Computed values

## Br6 K2 Ru1 in C2/m
r2SCAN+rVV10 results
mean atoms-in-molecules (AIM) charge on K: 0.87 e
mean atoms-in-molecules (AIM) charge on Ru: 1.10 e
mean atoms-in-molecules (AIM) charge on Br: -0.47 e

## Bi2 P1 Pt6 in C2/m
r²SCAN results
Pt-5d N(EF) per eV per Pt atom: 0.63
Bi-6s N(EF) per eV per Bi atom: 0.049
Bi-6p N(EF) per eV per Bi atom: 0.52
P-3p N(EF) per eV per P atom: 0.44